Calculated properties

Compound & Symmetry & Case & Theory & Result \\
\hline
α-cristobalite GeO2 & P41212 & (001) surface, 9.0 Å film & PBE+D3(BJ) & ionization potential (IP) 7.9 eV \\
ordered GaSe$_{0.5}$S$_{0.5}$ & R3m & nanosheet, 1-layer slab & HSE06@PBE & calculated lowest direct bandgap 3.194 eV \\
Th$_{2}$CeO$_{6}$ & Immm & point defect V$_{Th}^{×}$, 36-atom supercell, referenced to the pure elements & PBEsol & E$_{f}$ 18.5 eV \\
Zr2TiMoSi8 & P2 & - & PBE & electronic DOS in a window of about ±0.4 eV centered on the Fermi energy 0.332 states/eV per atom \\